Simulation summary

Formula; Case; Method; Remark; Energy relative to the wurtzite phase [meV per formula unit]
h-BN-like Al0.75Sc0.25N with 8.33% B substitution on the cation sublattice, layers constrained to be planar; stress-free, one quasi-random Al32Sc12B4N48 cell; r2SCAN+rVV10; not checked against measurements; 157.8